HISS gives interstitial H near the interface of Si0.5Ge0.5 on Si(001) with the Si0.5Ge0.5 coherently strained (depth 8.1 Å in Si0.5Ge0.5 from interface 1, 1 Ge + 1 Si neighbours for q = +1, 1 Si for q = -1) (remark: one site in one model; shallow levels aren't counted) a stable charge with the Fermi level at the VBM of Si0.5Ge0.5 of 1 e and a stable charge with the Fermi level at the CBM of Si0.5Ge0.5 of -1 e.